1. Ba6IrP2Br3 (C2/m), at 600 K: r²SCAN+rVV10 frequency ω at which the normalized cumulative κL reaches 50% 35 cm-1, frequency ω at which the normalized cumulative κL reaches 90% 77 cm-1
2. Sr3FeN3 (Cmcm), at 600 K: r2SCAN frequency ω at which the normalized cumulative κL reaches 50% 48 cm-1, frequency ω at which the normalized cumulative κL reaches 90% 143 cm-1
3. CoPS (Pbca), at 300 K: r2SCAN frequency ω at which the normalized cumulative κL reaches 50% 137 cm-1, frequency ω at which the normalized cumulative κL reaches 90% 243 cm-1
4. Ba2NbWN5 (barium niobium tungsten nitride) (Cmc2_1, orthorhombic), calculated at 600 K: r2SCAN frequency ω at which the normalized cumulative κL reaches 50% 56 cm-1, frequency ω at which the normalized cumulative κL reaches 90% 275 cm-1
5. InGa7Sb8 (F-43m), at 600 K: r²SCAN+rVV10 frequency ω at which the normalized cumulative κL reaches 50% 34 cm-1, frequency ω at which the normalized cumulative κL reaches 90% 86 cm-1
6. tungsten, calculated at 600 K: r2SCAN frequency ω at which the normalized cumulative κL reaches 50% 136 cm-1, frequency ω at which the normalized cumulative κL reaches 90% 181 cm-1
7. vanadium antimonate (P2_1/c, monoclinic), calculated at 600 K: r2SCAN frequency ω at which the normalized cumulative κL reaches 50% 100 cm-1, frequency ω at which the normalized cumulative κL reaches 90% 256 cm-1
8. ZnAl2SiO6 (C2/c, monoclinic), calculated at 300 K: r2SCAN frequency ω at which the normalized cumulative κL reaches 50% 65 cm-1, frequency ω at which the normalized cumulative κL reaches 90% 297 cm-1
9. Ga2O3 (Pbcn), at 300 K: r2SCAN frequency ω at which the normalized cumulative κL reaches 50% 89 cm-1, frequency ω at which the normalized cumulative κL reaches 90% 242 cm-1
10. PbBi2Nb2O9 (Cmc21), at 300 K: r2SCAN frequency ω at which the normalized cumulative κL reaches 50% 121 cm-1, frequency ω at which the normalized cumulative κL reaches 90% 514 cm-1
11. hafnium diselenide (R-3m, rhombohedral), calculated at 600 K: r²SCAN+rVV10 frequency ω at which the normalized cumulative κL reaches 50% 35 cm-1, frequency ω at which the normalized cumulative κL reaches 90% 93 cm-1
12. Ag2ScInO4 (silver scandium indium oxide) (P-3m1, trigonal), calculated at 600 K: r2SCAN frequency ω at which the normalized cumulative κL reaches 50% 81 cm-1, frequency ω at which the normalized cumulative κL reaches 90% 240 cm-1
13. α-samarium metaborate, calculated at 300 K: r2SCAN frequency ω at which the normalized cumulative κL reaches 50% 90 cm-1, frequency ω at which the normalized cumulative κL reaches 90% 637 cm-1
14. Ga2TeS4 (I4/m), at 600 K: r²SCAN+rVV10 frequency ω at which the normalized cumulative κL reaches 50% 48 cm-1, frequency ω at which the normalized cumulative κL reaches 90% 121 cm-1
15. alpha-rhodium sesquioxide, calculated at 600 K: r2SCAN frequency ω at which the normalized cumulative κL reaches 50% 103 cm-1, frequency ω at which the normalized cumulative κL reaches 90% 229 cm-1
16. K2AgAs (potassium silver arsenide) (Cmcm, orthorhombic), calculated at 300 K: r²SCAN+rVV10 frequency ω at which the normalized cumulative κL reaches 50% 39 cm-1, frequency ω at which the normalized cumulative κL reaches 90% 105 cm-1
17. Sr2CrN3 (strontium chromium nitride) (P-1, triclinic), calculated at 600 K: r2SCAN frequency ω at which the normalized cumulative κL reaches 50% 58 cm-1, frequency ω at which the normalized cumulative κL reaches 90% 226 cm-1
18. β-zirconium monosilicide (Cmcm, orthorhombic), calculated at 300 K: r2SCAN frequency ω at which the normalized cumulative κL reaches 50% 95 cm-1, frequency ω at which the normalized cumulative κL reaches 90% 159 cm-1
19. 3R-zirconium dichloride (R3m, rhombohedral), calculated at 600 K: r²SCAN+rVV10 frequency ω at which the normalized cumulative κL reaches 50% 93 cm-1, frequency ω at which the normalized cumulative κL reaches 90% 147 cm-1
20. La2WO6 (lanthanum tungsten oxide) (P2_12_12_1, orthorhombic), calculated at 300 K: r2SCAN frequency ω at which the normalized cumulative κL reaches 50% 41 cm-1, frequency ω at which the normalized cumulative κL reaches 90% 102 cm-1
21. iron mononitride (F-43m, cubic), calculated at 300 K: r2SCAN (remark: These force constants put the top of the spectrum at 581 cm⁻¹, where frozen waves give 616, so the fit is doubtful) frequency ω at which the normalized cumulative κL reaches 50% 85 cm-1, frequency ω at which the normalized cumulative κL reaches 90% 176 cm-1
22. Ru2HfSi (ruthenium hafnium silicide) (Fm-3m, cubic), calculated at 300 K: r2SCAN frequency ω at which the normalized cumulative κL reaches 50% 97 cm-1, frequency ω at which the normalized cumulative κL reaches 90% 211 cm-1
23. 1T-hafnium ditelluride (P-3m1, trigonal), calculated at 300 K: r²SCAN+rVV10 frequency ω at which the normalized cumulative κL reaches 50% 37 cm-1, frequency ω at which the normalized cumulative κL reaches 90% 103 cm-1
24. GaSCl (Pmn2_1, orthorhombic), calculated at 600 K: r²SCAN+rVV10 frequency ω at which the normalized cumulative κL reaches 50% 57 cm-1, frequency ω at which the normalized cumulative κL reaches 90% 158 cm-1